Simulation summary

When β-Sn is calculated with DFT-r2SCAN, the resistivity × MFP, worst axis is 9.63 ×10⁻¹⁶ Ω m². When orthorhombic Mg₂BaAs₂ (Fddd, No. 70) is calculated with r2SCAN+rVV10, the splitting of the top two valence bands is 0.00 eV.